{"compound": "Zn4AlAsS4", "space_group": "I-4", "method": "r2SCAN", "G [GPa]": 35, "modulus of elasticity [GPa]": 90}
{"compound": "LiSrCdAsS", "space_group": "P-3m1", "method": "DD-RSH-CAM with spin-orbit coupling", "computed E_g [eV]": 2.1}
{"compound": "ordered Sc₃In₀.₅Ga₀.₅ (101̄2)", "space_group": "P6̄m2", "method": "r2SCAN", "surface energy σ [J/m²]": 1.4}
{"compound": "TiPd₂CuIn₂", "space_group": "P3̄m1", "method": "HSE06", "mean atomic volume [Å^3/atom]": 17}